First-principles data

Calculations on Bi2GeSe4 (R3m) with HSE06 hybrid DFT (remark: without spin-orbit coupling) yield a calculated band gap of 0.46 eV.
Calculations on Ca5Al2Bi6 (Pbam) with r2SCAN+rVV10 yield a spin polarisation of the current, negative for the minority spin of 0.00 %, a root-mean-square Fermi velocity of 4.37 10⁵ m/s, a lowest plasma frequency of any direction of 0.92 eV, a resistivity times mean free path of 76.9 10⁻¹⁶ Ω m², a resistivity times mean free path, along the best axis of 57.0 10⁻¹⁶ Ω m² and a resistivity times mean free path, along the worst axis of 216.3 10⁻¹⁶ Ω m².
With r2SCAN, from the optical spectrum, we obtain for Cd5Pr2 (Ibam, #72) a plasma energy of the free electrons of 2.67 eV.
Experiment gives SiSeS (phase not stated) a density of 2.63 g/cm³ (orthorhombic, shock-synthesised). Calculations on SiSeS (P21/c, #14) with HSE06+D3 yield a calculated least direct gap of 3.56 eV, a density of 3.23 g/cm³ and an energy above competing phases of 7 meV/atom.
Calculations on VTa5 (Cmmm, #65) with DFT (PBEsol) yield a bulk modulus of 204 GPa.
With HSE06+D3, we obtain for AlCd2CuTe4 (I-42m, #121) a volume of 29.7 Å³/atom.
With HSE06, of the electrons alone, at long wavelengths, we obtain for MgCd4Se5 (P3m1) a birefringence of 0.003 and a refractive index of 2.365.
With r2SCANh, we obtain for montroydite (mercury(II) oxide) (Pnma, #62) a magnetic moment of 0.00 μB/atom.